DFT results

* wurtzite AlN in P63mc, Hf on Al's site next to Hf on Al's site, charge -1, spin 1/2, about Cs symmetry, nucleus: Al with 4 N at 1.80 to 1.90 Å, 3.2 Å from the atom with the most spin, mean of 2 alike: r2SCAN on HSE06 geometries quadrupole coupling eQVzz/h of ²⁷Al 3.98 MHz, net spin on the atom (in its Voronoi cell) 0.004 electrons
* H/Si(100)-(2×1) (two H per dimer, one on each atom), one impact of a neutral 50 eV Ar atom, incident at 75° from the normal, on a line that passes 1.61 Å from H 1.4 Å above the top and 0.75 Å from H 1.4 Å above the top, slab at 0 K, at the moment of the greatest force on the projectile: RPBE on r2SCAN geometries (remark: not checked against measurements; one trajectory, not a mean) potential energy (relative to the slab at rest and the projectile far away) 8.83 eV
* reaction ScCp2Cl* → ScCpCl* + (Cp)* on Al/Sc-terminated Al3Sc(111) precovered with 6.9 CH3 per nm², 2.03 nm² cell: RPBE//rev-vdW-DF2 (remark: the barrier may be far too high, as the path may not begin at the reactant's lowest pose; DFT didn't follow the whole path; the reactant is unbound in this method, so this means little) activation barrier from the adsorbed reactant 2.78 eV
* indium gallium oxide (amorphous, 1 In per 5 Ga), O atom (bonded to 2 In and 2 Ga at 1.88 to 2.42 Å), defect-free, quenched sample 6: r2SCAN with semicore states (remark: such values missed their lab check; a learned potential made the glass) quadrupole coupling C_Q of ¹⁷O 3.54 MHz
* Sc2O3 with an amorphous structure, one Kr atom, at one cell's lowest site, centred 0.98 Å from the nearest atom of the undisturbed glass, closest contact Kr to O 2.66 Å, at rest: r2SCAN+rVV10 (remark: a learned potential made the glass; bonds of the glass change) Bader charge of Kr -0.02 e, largest displacement of an atom of the glass 2.49 Å, strain energy of the glass 1.30 eV, strain energy that stays once the gas is removed 0.67 eV
* Zr-doped ferromagnetic Co(0001) (one Co site substituted, 4.0 Å below the surface): BEEF-vdW on rescaled rev-vdW-DF2 geometries (remark: the same calculation in rev-vdW-DF2 missed its lab check on pure metals) substitution energy (Zr taken from solid Zr, Co returned to ferromagnetic solid Co) 0.34 eV
* fluorinated α-Al2O3(0001) with 10.2 F/nm², top Al atom (originally bonded to 3 F and 3 O) carrying 3 HCOO (the surface has 3 F fewer), in a rebuilt form of the surface, 1.37 nm² cell: r2SCAN+rVV10 (remark: the surface has many rebuilt forms, and lower ones may exist) outward displacement of the Al atom 0.07 Å
* trinickel silicide in Pm-3m, Nb diffusion by exchange with a vacancy, on Ni's site, paired with a vacancy of Ni: optB86b-vdW on r2SCAN geometries (remark: not checked against measurements; an upper bound; activation energies built on it missed their lab check) migration barrier (in all three dimensions) 0.96 eV, top of the highest hop in which the guest moves (above the lowest guest-vacancy pair) 0.29 eV